{"formula": "Hf2 Se8 Ta1 Ti1", "sg": "P2/m", "case": "niobium incorporated on the hafnium sublattice (NbHf) (site 1 of 2), 1 in 4", "xc": "r2SCAN+D3(BJ)", "lattice parameter a [Å]": 6.239, "cell length b [Å]": 3.599, "c [Å]": 12.34, "average distance from the impurity site to the 6 nearest atoms [Å]": 2.607, "relative change in volume per atom [%]": -2.201}
{"formula": "YRuIrB2", "sg": "I-4m2", "case": "Ni substituting for Ru, 1 in 5", "xc": "DFT-r2SCAN", "lattice parameter a [Å]": 3.858, "c [Å]": 9.440, "average distance from the impurity site to the 4 nearest atoms [Å]": 2.150, "relative change in volume per atom [%]": -2.417}
{"formula": "S1 Se1 Zn2", "sg": "Pm", "case": "phosphorus incorporated on the sulfur sublattice (PS) (site 3 of 3), 1 in 6", "xc": "DFT-r2SCAN", "lattice parameter a [Å]": 6.727, "cell length b [Å]": 3.913, "c [Å]": 9.625, "average distance from the impurity site to the 4 nearest atoms [Å]": 2.313, "relative change in volume per atom [%]": 0.100}
{"formula": "Co1 Ni2 Si3", "sg": "P4/mmm", "xc": "DFT-r2SCAN", "lattice parameter a [Å]": 2.783, "c [Å]": 8.272, "crystal density [g cm⁻³]": 6.752, "average nearest-neighbor distance [Å]": 2.390, "average nearest-neighbor distance around Co (CN = 8) [Å]": 2.375}
{"formula": "Al2 C4 Ta3 Zr3", "sg": "P3m1", "case": "tin incorporated on the aluminum sublattice (SnAl) (next to 6 Al, 3 Ta and 3 Zr), 1 in 6", "xc": "DFT-r2SCAN", "lattice parameter a [Å]": 3.214, "c [Å]": 19.43, "average distance from the impurity site to the 12 nearest atoms [Å]": 3.102, "relative change in volume per atom [%]": 0.550}
{"formula": "Ca2 La2 Ru1", "sg": "P2/m", "xc": "DFT-r2SCAN", "lattice parameter a [Å]": 5.454, "cell length b [Å]": 5.450, "c [Å]": 5.996}
{"formula": "Mo1 Si1 Zr1", "sg": "Pnma", "case": "tungsten incorporated on the molybdenum sublattice (WMo), 25% W", "xc": "DFT-r2SCAN", "lattice parameter a [Å]": 6.978, "cell length b [Å]": 3.530, "c [Å]": 8.217, "average distance from the impurity site to the 6 nearest atoms [Å]": 2.637, "relative change in volume per atom [%]": -0.042}
{"formula": "Ga5 In1 Sb6", "sg": "P-4m2", "case": "aluminum incorporated on the gallium sublattice (AlGa) (site 3 of 3), 1 in 10", "xc": "DFT-r2SCAN", "lattice parameter a [Å]": 4.386, "c [Å]": 18.66, "average distance from the impurity site to the 4 nearest atoms [Å]": 2.678, "relative change in volume per atom [%]": 0.192}
{"formula": "Hf3 Te2", "sg": "I4/mmm", "case": "scandium incorporated on the hafnium sublattice (ScHf) (10-fold site), 1 in 15", "xc": "r2SCAN+D3(BJ)", "lattice parameter a [Å]": 3.686, "c [Å]": 18.16, "average distance from the impurity site to the 10 nearest atoms [Å]": 3.108, "relative change in volume per atom [%]": 0.117}
{"formula": "Cr1 Mo3", "sg": "Pm-3n", "xc": "DFT-r2SCAN", "lattice parameter a [Å]": 4.907}
{"formula": "Al1 C3 Zr4", "sg": "P63/mmc", "xc": "DFT-r2SCAN", "lattice parameter a [Å]": 3.340, "c [Å]": 25.31}
{"formula": "AuCu I", "case": "tin incorporated on the gold sublattice (SnAu), 1 in 16", "xc": "DFT-r2SCAN", "remark": "doubtful: the k-mesh, or the interpolation on it, may be too coarse", "lattice parameter a [Å]": 2.941, "c [Å]": 3.394}
{"formula": "Ba1 Bi2 O6", "sg": "P-31m", "case": "sulfur incorporated on the oxygen sublattice (SO), 1 in 18", "xc": "DFT-r2SCAN", "lattice parameter a [Å]": 5.649, "c [Å]": 5.834, "average distance from the impurity site to the 2 nearest atoms [Å]": 2.541, "relative change in volume per atom [%]": 2.618}
{"formula": "Ca3 In12 Sn1", "sg": "P4/mmm", "case": "lead incorporated on the indium sublattice (PbIn) (site 3 of 5), 1 in 24", "xc": "DFT-r2SCAN", "lattice parameter a [Å]": 4.650, "c [Å]": 19.41, "average distance from the impurity site to the 12 nearest atoms [Å]": 3.372, "relative change in volume per atom [%]": 0.703}
{"formula": "Pt2In3", "sg": "P-3m1", "case": "Au substituting for In (11-fold site), 1 in 18", "xc": "DFT-r2SCAN", "lattice parameter a [Å]": 4.562, "c [Å]": 5.561, "average distance from the impurity site to the 11 nearest atoms [Å]": 2.997, "relative change in volume per atom [%]": -0.361}
{"formula": "Al1 Ti2", "sg": "I4/mmm", "case": "lead incorporated on the aluminum sublattice (PbAl), 1 in 9", "xc": "DFT-r2SCAN", "lattice parameter a [Å]": 3.238, "c [Å]": 9.656, "average distance from the impurity site to the 8 nearest atoms [Å]": 2.849, "relative change in volume per atom [%]": 1.761}
{"formula": "Ca1 Cs1 F2 H1", "sg": "P4/mmm", "case": "sodium incorporated on the calcium sublattice (NaCa), 1 in 6", "xc": "DFT-r2SCAN", "lattice parameter a [Å]": 4.515, "c [Å]": 4.558, "average distance from the impurity site to the 6 nearest atoms [Å]": 2.334, "relative change in volume per atom [%]": -0.419}
{"formula": "KLaTa2O6", "sg": "Fm-3m", "case": "Ca substituting for K, 1 in 4", "xc": "DFT-r2SCAN", "lattice parameter a [Å]": 8.042, "average distance from the impurity site to the 12 nearest atoms [Å]": 2.777, "relative change in volume per atom [%]": 0.019}
{"formula": "Ga2 In6 Se7 Te1", "sg": "Cm", "xc": "HSE06+D3", "lattice parameter a [Å]": 20.78, "cell length b [Å]": 4.001, "c [Å]": 13.87, "crystal density [g cm⁻³]": 5.265, "average nearest-neighbor distance [Å]": 2.584, "lattice parameter β (conventional cell) [degrees]": 124.4}
{"formula": "hexagonal WC", "sg": "P-6m2", "case": "Cd substituting for W, 1 in 18", "xc": "DFT-r2SCAN", "lattice parameter a [Å]": 2.930, "c [Å]": 2.835, "average distance from the impurity site to the 6 nearest atoms [Å]": 2.355, "relative change in volume per atom [%]": 1.224}
{"formula": "MgCdHg2Se4", "sg": "I-42m", "case": "Bi substituting for Hg, 25% Bi", "xc": "DFT-r2SCAN", "lattice parameter a [Å]": 6.267, "c [Å]": 12.17, "average distance from the impurity site to the 4 nearest atoms [Å]": 2.852, "relative change in volume per atom [%]": 4.827}
{"formula": "Ni9 Sb1 Sn2", "sg": "P4/mmm", "case": "gold incorporated on the nickel sublattice (AuNi) (site 4 of 4), 1 in 36", "xc": "DFT-r2SCAN", "lattice parameter a [Å]": 3.701, "c [Å]": 11.14, "average distance from the impurity site to the 12 nearest atoms [Å]": 2.691, "relative change in volume per atom [%]": 1.446}
{"formula": "Cu1 Ni1 Ti1 W1", "sg": "P4mm", "case": "platinum incorporated on the copper sublattice (PtCu), 1 in 8", "xc": "DFT-r2SCAN", "lattice parameter a [Å]": 2.673, "c [Å]": 7.601, "average distance from the impurity site to the 12 nearest atoms [Å]": 2.720, "relative change in volume per atom [%]": 0.785}
{"formula": "Mn2CoGa", "sg": "F-43m", "case": "Ni substituting for Ga, 1 in 8", "xc": "DFT-r2SCAN", "lattice parameter a [Å]": 5.892, "average distance from the impurity site to the 8 nearest atoms [Å]": 2.494, "relative change in volume per atom [%]": -0.006}